[r²SCAN+rVV10] TiMo2 (10-12) in P-3m1: surface energy = 3.2 J/m2
[r²SCAN+rVV10] Pb3Bi2Te6 (130) in Cmcm: surface energy = 0.4 J/m2
[r²SCAN+rVV10] InGeF6 (2-1-13) in R-3 (remark: perhaps lowered by a distortion): surface energy = 0.1 J/m2
[r2SCAN] Cs2Rb8Cr11Te16 in P1, (011) surface: surface energy = 0.2 J/m2
[r²SCAN+rVV10] Zr5Pb2Te in Cmcm, (110) surface: surface energy = 1.3 J/m2
[r²SCAN+rVV10] InGa3S4 in P21/m, (30-2) surface (remark: perhaps lowered by a distortion): surface energy = 0.4 J/m2
[r²SCAN+rVV10] Cu4Mn13Al11Te32 in P3m1, (0001) surface: surface energy = 0.2 J/m2
[r²SCAN+rVV10] InSn2Cl5 (101) in I4/mcm: surface energy = 0.2 J/m2
[r²SCAN+rVV10] NaVO3 (11-23) in R-3: surface energy = 0.6 J/m2
[r2SCAN] LiTi2N3 in C2/c, (10-1) surface: surface energy = 1.2 J/m2
[r²SCAN+rVV10] C10H17 (120) in P-1: surface energy = 0.1 J/m2
[r²SCAN+rVV10] Mg5Pd5Sb (100) in Pmm2: surface energy = 1.2 J/m2
[r²SCAN+rVV10] Mg2GaSbTe2 in P3m1, (01-13) surface: surface energy = 0.6 J/m2
[r²SCAN+rVV10] PbGeTe2 in R3m, (01-15) surface: surface energy = 0.4 J/m2
[r2SCAN] Co2AlGe2 in P-3m1, (0001) surface, no spin: surface energy = 1.1 J/m2
[r2SCAN] LuHf3Be4Ge3Si (21-31) in P-6m2: surface energy = 2.0 J/m2